According to r²SCAN+U, monoclinic Mn2BaLi6K3O8 [C2/c, #15] has an atomic volume of 12.9 Å3/atom. At the r2SCAN meta-GGA level, TiRe2C2 [R-3m] shows an atomic volume of 11.1 Å3/atom. According to r2SCAN meta-GGA, monoclinic Au4Ta8N3 [P2/m, #10] has an atomic volume of 15.2 Å3/atom. At the r2SCAN meta-GGA level, Ti17O32 [C2/m] shows an atomic volume of 11.3 Å3/atom.